Computed values

- NiSi (space group No. 62), MnP-type, b < a < c, (101)[010] shear, all other stress components relaxed: r2SCAN (remark: past the peak, where the crystal may have given way) length of the most stretched Ni–Ni bond at 11.8% shear strain 2.991 Å
- NiAl (space group No. 221), stretched along [100] with all other stress components relaxed to a constant 8 GPa hydrostatic pressure, stress and strain in excess of their hydrostatic values: r2SCAN interatomic distance for the most elongated Ni–Ni neighbor pair under 0% tensile strain 2.821 Å, interatomic distance for the most elongated Ni–Ni neighbor pair under 1% tensile strain 2.850 Å, interatomic distance for the most elongated Ni–Ni neighbor pair under 2.5% tensile strain 2.892 Å, interatomic distance for the most elongated Ni–Ni neighbor pair under 5% tensile strain 2.963 Å, interatomic distance for the most elongated Ni–Ni neighbor pair under 7.5% tensile strain 3.033 Å, interatomic distance for the most elongated Ni–Ni neighbor pair under 10% tensile strain 3.104 Å